First-principles data

| formula | space group | system | theory | calculated band gap [eV] |
|---|---|---|---|---|
| TiPd4 | I4/m | (001) surface, 5.8 Å film | HSE06 | 0.00 |